Q: What does rVV10 give for MoRu₁₁ (R32) (uniaxial strain ∥ [1-100]: +1%)?
A: The mean density of states in a window of roughly ±0.4 eV centred on E_F is 0.913 states/eV per atom.

Q: What does optB88-vdW give for WMo3Te8 (Pm) (at 2 GPa)?
A: The mean density of states in a window of roughly ±0.4 eV centred on E_F is 0.350 states/eV per atom.

Q: What does PBE+D3(BJ) give for VW₂NbS₈ (Pmm2) ((010) biaxial strain, ε = +0.75%) (remark: doubtful)?
A: The mean density of states in a window of roughly ±0.4 eV centred on E_F is 0.436 states/eV per atom, the spin polarization near E_F is -4.00 % and the largest on-site spin moment is 0.219 Bohr magnetons.

Task: estimate the revPBE result for Li₇Pb₂ (Cmmm).
Answer: mean density of states in a window of roughly ±0.4 eV centred on E_F 0.192 states/eV per atom

Task: estimate the rev-vdW-DF2 result for WMoP₂I₂ (Pmc2₁) (uniaxial strain ∥ [001]: -1%).
Answer: mean density of states in a window of roughly ±0.4 eV centred on E_F 0.603 states/eV per atom, ΔE vs. the undeformed cell 0.513 meV/atom and tension-positive uniaxial stress -1.019 GPa

Task: estimate the DFT-r2SCAN result for nickel digermanide (NiGe₂) (Cmce) (under biaxial strain of +2% in the (001) plane, other dimensions fixed).
Answer: mean density of states in a window of roughly ±0.4 eV centred on E_F 0.371 states/eV per atom and mean biaxial stress (tension positive) 5.327 GPa

Task: estimate the DFT-r2SCAN result for MoFe (Cmmm).
Answer: mean density of states in a window of roughly ±0.4 eV centred on E_F 0.708 states/eV per atom and largest on-site spin moment 2.540 Bohr magnetons

Q: What does DFT (LDA) give for Fe₂PtMn₉ (P4/mmm) (remark: doubtful)?
A: The mean density of states in a window of roughly ±0.4 eV centred on E_F is 1.440 states/eV per atom.

Task: estimate the DFT-PBE result for CaTi₄S₈ (R-3m).
Answer: mean density of states in a window of roughly ±0.4 eV centred on E_F 0.464 states/eV per atom

Q: What does DFT-r2SCAN give for dititanium carbide (Ti₂C) (Fd-3m)?
A: The mean density of states in a window of roughly ±0.4 eV centred on E_F is 0.492 states/eV per atom.

Q: What does DFT-PBEsol give for indium antimonide (InSb) (Pmmn)?
A: The mean density of states in a window of roughly ±0.4 eV centred on E_F is 0.422 states/eV per atom.

Q: What does GFN1-xTB (tight binding) give for TaW₃S₇Se (P3m1) ((0001) biaxial strain, ε = +1.5%)?
A: The mean density of states in a window of roughly ±0.4 eV centred on E_F is 0.243 states/eV per atom, the ΔE vs. the undeformed cell is 5.204 meV/atom and the mean biaxial stress (tension positive) is 3.139 GPa.